Computed values

## Si3H8* dissociation to SiH3SiH2* and SiH3* on the Si-terminated TaSi2(10-12) surface at a precoverage of 15.7 F nm⁻², supercell area of 1.53 nm²
rev-vdW-DF2 results
remark: this method missed its lab check on clean surfaces' barriers; the surface itself rearranges; the layer rearranges into a lower form than its reference; an adsorbed state may be short-lived; it may split as it lands; the layer has a lower arrangement that the search missed; counts from the reactant's rearranged layer; the search may have missed a lower arrangement of the layer; may include a further rebuilding of the surface; no saddle, and the path may rise further
energy of the proposed path's top above the adsorbed reactant: 2.59 eV

## the reaction SiH4* → SiH3* + H* on Mo(110) precovered with 1.7 acac per nm², 1.75 nm² cell, acac: acetylacetonate
rev-vdW-DF2 results
remark: this method missed its lab check on clean surfaces' barriers; the layer rearranges into a higher form than its reference, and a lower one may exist; an adsorbed state may be short-lived; it may split as it lands; the search may have missed a lower arrangement of the layer; no saddle, as the path falls straight to the products; the top lies below the separated reactants or products
energy of the proposed path's top above the adsorbed reactant: -0.04 eV

## the reaction IrH(PF3)4* → IrH(PF3)3* + PF3* on Ir(111) precovered with 5.6 CO per nm², 1.61 nm² cell
optB88-vdW//rev-vdW-DF2 results
remark: the same calculation in rev-vdW-DF2 missed its lab check on clean surfaces' barriers; an adsorbed state may be short-lived; no saddle was found on the path
energy of the proposed path's top above the adsorbed reactant: 0.92 eV